DFT results

ordered InP₀.₂₅As₀.₇₅ in Pm, silicon at the phosphorus position, 1 in 4 by PET-MAD-S 1.6+D3(BJ) (machine-learned potential) => substitution energy 1.56 eV
(0001)-oriented hcp Ca surface in P6₃/mmc, 16.0 Å film by optB86b-vdW => work function 3.16 eV [experiment: Ca (Fm-3m): work function 2.9 eV (approximate)]
YNiZn₁₁ in P1̄, neutral antisite nickel on the zinc sublattice (next to 10 Zn), 26-atom cell by r²SCAN => density of states within about 0.4 eV of the Fermi level 0.390 states/eV per atom
zinc-blende BeSe, iron at the beryllium position, 1 in 27 by r²SCAN => lattice constant a 5.188 Å, mean distance from the doped site to its 4 nearest neighbours 2.390 Å, change in volume per atom 1.189 %
(112̄0)-oriented BeZn₂SeTe₂ surface in P3m1, 10.2 Å film by r²SCAN => ionization potential 5.63 eV
(101̄0)-oriented Sc₆RuGe₂ surface in P6̄2m, 18.7 Å film by N12 (remark: doubtful: it includes the strain energy of another functional's geometry) => surface energy 1.38 J/m²
In₃Au in Fm3̄m by r²SCAN => formation energy 0.02 eV per atom
FeN2 in Pnnm, (010) surface, 4.6 Å film by PBEsol => density of states within about 0.2 eV of the Fermi level 0.831 states/eV per atom, spin polarisation near the Fermi level -64.73 %, largest spin moment on one atom 1.089 μB
(101̄1)-oriented Rh₂Pd₃ surface in R3̄m, 9.4 Å film by PBEsol => density of states within about 0.2 eV of the Fermi level 1.707 states/eV per atom
TaPtS₂Se₂ in Cm, freestanding sheet, 2 layers by BEEF-vdW (remark: doubtful) => work function 5.09 eV
(001)-oriented Nb₃Ga₂C surface in P4₁32, 8.8 Å film by WC => work function 3.93 eV
ScRuSi in P-62m, (10-10) surface, 11.9 Å film by r²SCAN => surface energy 2.32 J/m²